| Compound | Space group | Case | Method | Remark | Result |
|---|---|---|---|---|---|
| low-density amorphous InGaZnO4 (4.75 g/cm³) | - | O atom (bonded to 3 Ga; 3.94 Å from the defect) at interstitial H (charge +1; as a hydroxyl; nearest metals Ga at 2.4 Å, Ga at 2.6 Å, Zn at 2.7 Å, Zn at 2.9 Å and In at 3.2 Å) | LAK on r²SCAN geometries | such values missed their lab check; a learned potential made the glass | NQCC C_Q for ¹⁷O 5.11 MHz |
| cubic boron nitride | - | nearest-neighbor Va_N–Va_B pair, charge -1, spin 1/2, about Cs symmetry, nucleus: N with 4 B at 1.56 to 1.59 Å, 2.44 Å from the atom with the most spin | DFT-HSE06 | - | smallest-magnitude principal value of the ¹⁴N hyperfine tensor 4.85 MHz; intermediate-magnitude principal value of the ¹⁴N hyperfine tensor 4.93 MHz; largest-magnitude principal component of the nitrogen-14 hyperfine interaction 11.9 MHz; core spin-polarisation contribution to the ¹⁴N Fermi contact term -2.10 MHz |
| clean molybdenum (110) surface | - | reaction Mo(PhEt)2 → Mo(PhEt)* + PhEt* (Mo(PhEt)2 = bis(ethylbenzene)molybdenum) at a full inhibitor layer of pyridine (bound by pyridine → C5H4N* + ½ H2; 4.6 per nm²), 1.54 nm² surface unit cell, gas-phase pressure of 10 Pa | transition-state theory on rev-vdW-DF2//r²SCAN+rVV10 | not checked against measurements; a structure isn't fully relaxed; a surface atom is drawn up, over an unknown barrier; from a constrained structure, not a true saddle; with estimated vibrations | base-10 logarithm of the unimolecular rate constant from the adsorbed state in s⁻¹ at 250 °C -52.4 |
| Si nitride Si-N bond cleavage by HF2⁻ (Si(NH2)2F-NHSiH3 cluster, aqueous phase) | - | extra explicit waters: 3, etchant: 1 M, mechanism: associative | LC-ωPBE-D3(BJ)/SMD//B3LYP-D4 | this method missed its lab check; probably overstates the barrier, as another protonated group would leave first; another path, with a much lower barrier, may be taken instead; ωB97M-V's Si-N barriers are far below those from measured etch rates | ΔG‡ at 25 °C (maximum rise in G from the reactants or any prior minimum) 62.2 kJ/mol; per-bond log10 TST rate (rate in s⁻¹) for 1 M etchant at T = 25 °C 1.9 |
| 1,2,4-triazole adsorbed on α-cristobalite SiO2(101) with 4.9 single silanols per nm² | - | coverage 0.61 per nm², intact | r²SCAN+rVV10 | this method missed its lab check | E_slab+ads − E_slab − E_ads,free -1.16 eV |
| monoclinic HfO2 | P21/c | Au migration by the interstitial mechanism, path: the lowest for long-range travel, charge +3 | DFT-r2SCAN | a rival form or path lies close; not checked against measurements | activation energy for migration under hydrostatic strain, volume change -1.5% 3.932 eV; activation energy for migration under hydrostatic strain, volume change +1.5% 3.738 eV; migration energy at -2% biaxial strain in the (001) plane 3.903 eV; migration energy at +2% biaxial strain in the (001) plane 3.659 eV; diffusion barrier under uniaxial [100] loading, strain -1% 3.742 eV; diffusion barrier under uniaxial [100] loading, strain +1% 3.935 eV |
| gallium nitride (GaN) | - | nearest-neighbor N_i–Si_Ga pair, charge 0, Cs symmetry, local vibrational mode: the highest of 11 | PBEsol at r²SCAN's lattice | - | harmonic frequency 1145 cm-1 |
| short-circuited TiN(111)/Hf0.5Zr0.5O2(001)/TiN(111) capacitor with a polar Pca2_1 film and Ti-terminated electrodes | - | t = 8 cation layers, ordered alloy, B1 TiN strain-matched to the film, abrupt monodomain model, P = 0 for cubic fluorite, 1/2 excess O per outermost cation at the top interface, P pointing from bottom to top | LDA on r²SCAN+rVV10 geometries | not checked against measurements; the reference film became distorted at an interface | electron barrier shift ΔΦ_e at the upper interface (nonstoichiometric minus stoichiometric) -0.05 eV |
| protonolysis channel of the gas-phase MoCl5 + CH3CH(CH3)OH reaction leading to Mo(CH3CH(CH3)O)Cl4 + HCl | - | - | PW6B95-D3(BJ)//ωB97X-D3(BJ) | the same calculation in ωB97M-V missed its lab check on transition metals' reaction enthalpies | ΔH of reaction at 298 K -51.2 kJ/mol |
| the reaction CCHCO* → CHC* + CO* on Ir(211) | - | - | rev-vdW-DF2 | this method missed its lab check | activation energy (E_a) relative to the adsorbed reactant state 0.38 eV |
| (2×1)-reconstructed Si(100) with each dimer capped by one OH and one H (OH groups all on the same side of the row) | - | reaction Si-H* + SiMe3(NMe2) → Si-SiMe3* + HNMe2 (SiMe3(NMe2) = (dimethylamino)trimethylsilane), 1.18 nm² surface unit cell | optB88-vdW//r²SCAN+rVV10 | r2SCAN+rVV10 missed its lab check on barriers | activation barrier relative to the adsorbed state 1.53 eV; apparent barrier (transition state vs. separated reactants) 0.57 eV |
| amorphous WO3 with 4.1 OH per nm² (a model of tungsten's native oxide), carrying the product of O-H* + Ru(EtCp)2 → O-Ru(EtCp)* + EtCpH | - | reaction Ru(EtCp)* + H2 → RuH(EtCp)* + H* (with that H on an atom that held the fragment), 1.46 nm² surface unit cell | rev-vdW-DF2//r²SCAN+rVV10 | not checked against measurements; may be too low, as electrons probably enter the slab's coarsely sampled conduction band; one patch of a glass that a learned potential made | activation barrier relative to the adsorbed state 1.22 eV; apparent barrier (transition state vs. separated reactants) 0.87 eV; energy of the adsorbed products relative to the separated reactants 0.36 eV |
| Ru(0001)-(2×2) with 0.25 ML of O in hcp sites | - | N atom (in C2H6NSi; bonded to 2 C and Si) of reacted SiH3(NMe2) (split into C2H7NSi (on Ru) and 2 × H (on Ru)), surface coverage 0.99 nm⁻² | r²SCAN ΔSCF on r²SCAN+rVV10 geometries | not checked against measurements; other products may be lower | core-level N 1s binding-energy shift (relative to N bonded to 2 C and Si in gaseous SiH3(NMe2), after adding the adsorbate-free surface's work function) -0.52 eV; initial-state part of the N 1s shift (relative to N bonded to 2 C and Si in gaseous SiH3(NMe2), after adding the adsorbate-free surface's work function) 1.80 eV; final-state (screening) part of the N 1s shift (relative to N bonded to 2 C and Si in gaseous SiH3(NMe2), after adding the adsorbate-free surface's work function) -2.32 eV |
| isolated neutral Os–Bi atom pair | - | lowest-energy electronic solution found, vs. two non-interacting atoms | scalar-relativistic CCSD(T) | not checked against measurements; lacks spin-orbit coupling, which matters here; less sure, as one determinant describes the pair poorly | two-body interaction energy at 1.6 Å separation 28.35 eV |
| PtCu3 | Pm-3m | - | RPBE | not checked against measurements | ρ₀λ figure of merit in the constant-mean-free-path approximation 9.19 ×10⁻¹⁶ Ω m² |
| gas-phase dissociative electron attachment e⁻ + AlMe(OEt) → Al(OEt) + CH3⁻ | - | - | B2GP-PLYP-D3(BJ)//ωB97X-D3(BJ) | not checked against measurements | 0 K thermochemical limit for the reaction 1.39 eV |
| reaction Al(acac)I* → AlI* + acac* on Al-terminated θ-CuAl2(001) | - | acac: acetylacetonate | optB88-vdW//rev-vdW-DF2 | the same calculation in rev-vdW-DF2 missed its lab check; the surface itself rearranges | activation energy (E_a) relative to the adsorbed reactant state 1.08 eV |
| polar Pca2₁ phase of ZrO2 with 3.12 cat.% Mg and compensating vacancies on 1.56% of O sites | - | polar-phase (111) in-plane lattice, ε_∥ = -1%, this phase in its lowest-energy epitaxial orientation, single quasirandom Zr31MgO63 supercell | DFT-PBEsol | not checked against measurements | shortest pseudocubic lattice parameter 5.038 Å; pseudocubic lattice parameter b_pc, with a_pc ≤ b_pc ≤ c_pc 5.064 Å; maximum pseudocubic lattice parameter 5.227 Å |
| Sc-substituted wurtzite GaN (4.17% cation-site substitution) | - | stress-free, Ga46Sc2N48 SQS supercell, one configuration | DFT-r2SCAN | the same calculation in r2SCAN+rVV10 missed its lab check | optical dielectric constant normal to the c-axis 5.43; ε∞ (E ∥ c) 5.59 |
| Ni | Fm-3m | adsorbed atomic S on the (111) surface, unreconstructed, with the A step (close-packed, with a square microfacet), on the vicinal (557) surface with terraces 12.0 Å wide, one S per 7.3 Å of step, with S in the terrace's middle, in an hcp hollow, bonded to 3 Ni of the terrace | r²SCAN+rVV10 on rescaled PBEsol geometries | - | local magnetic moment on S 0.1 μ_B |
| isolated neutral Al–Sn atom pair | - | lowest state identified, atoms colliding head-on, vs. initial relative kinetic energy | scalar-relativistic PBE0 | not checked against measurements | apsis of the collision at 1000 eV 0.536 Å |
| polar orthorhombic (Pca21) ZrO2 with N on 3.12% of the anion sites and H on 3.12% of the anion sites | - | no external stress, supercell composition Zr32O60N2H2 | DFT-PBEsol | - | average clamped static dielectric constant 26.1; clamped static relative permittivity along a (long axis) 22.6; constant-strain static dielectric constant, b-axis component 27.4; low-frequency dielectric constant along [001], the polar axis, at constant strain 28.3 |
| 4H-SiC | P63mc | Na on Si's site, 4H polytype, quasi-cubic (k) Si site, neutral, 3 unpaired electrons | DFT-HSE06 | from a small supercell, whose images affect the defect strongly | on-site force constant of Na along the softest direction 7.0 eV/Å²; on-site force constant of Na along the intermediate principal axis 8.3 eV/Å²; maximum principal value of the onsite force-constant tensor Φ_ii of the sodium atom 8.4 eV/Å² |
| copper (Cu) | Fm-3m, #225 | B step edge (close-packed, triangular microfacet) on the (111) face, no reconstruction, monolayer-high | DFT-PBEsol | the same calculation in r2SCAN+rVV10 missed its lab check | line energy of an isolated step (extrapolated from terraces 5.1 to 13.8 Å wide) 116.7 meV/Å |